Simulation summary

compound; symmetry; system; theory; remark; result
β-silicon nitride; P6₃/m; carbon-hydrogen pair (C_Si–Hᵢ), defect charge of -1; r2SCAN; such values missed their lab check; "initial-state Si 2p binding-energy shift from the perfect crystal (mean over 2 atoms 3.0 Å from the defect's centre) -0.26 eV; initial-state Si 2p binding-energy shift from the perfect crystal (one atom 3.8 Å from the defect's centre) -0.37 eV; initial-state Si 2p binding-energy shift from the perfect crystal (one atom 3.9 Å from the defect's centre) -1.54 eV; initial-state N 1s binding-energy shift from the perfect crystal (one atom 3.9 Å from the defect's centre) -0.82 eV; initial-state N 1s binding-energy shift from the perfect crystal (one atom 4.0 Å from the defect's centre) -0.31 eV; initial-state Si 2p binding-energy shift from the perfect crystal (one atom 4.0 Å from the defect's centre) -1.55 eV"
diamond cubic Si; Fd-3m; interstitial O next to interstitial O, charge 0; r2SCAN; "such values missed their lab check; one k-point can split like atoms by about 0.3 eV; the frozen core may make Si's shifts 10 to 20% too large"; "initial-state Si 2p binding-energy shift from the perfect crystal (one atom 1.0 Å from the defect's centre) 0.45 eV; initial-state Si 2p binding-energy shift from the perfect crystal (one atom 2.1 Å from the defect's centre) 0.33 eV; initial-state Si 2p binding-energy shift from the perfect crystal (mean over 2 atoms 2.9 Å from the defect's centre, the lower in value of 2 sorts there) -0.29 eV; initial-state Si 2p binding-energy shift from the perfect crystal (one atom 2.9 Å from the defect's centre, the higher in value of 2 sorts there) 0.36 eV; initial-state Si 2p binding-energy shift from the perfect crystal (one atom 3.3 Å from the defect's centre) -0.08 eV; initial-state Si 2p binding-energy shift from the perfect crystal (one atom 3.7 Å from the defect's centre) -0.24 eV"